Simulation summary

PBEsol on HSE06 geometries gives a defect pair of B substituting for Ga and a Ga-site vacancy (B_Ga–V_Ga) in α-GaN (charge -2, spin 1/2, about C1 symmetry, nucleus: Ga with 4 N at 1.93 to 2.00 Å, 2.0 Å from the atom with the most spin) (remark: the sign means little, as η is near 1) a nuclear quadrupole coupling constant (NQCC) of gallium-69 of -15.4 MHz.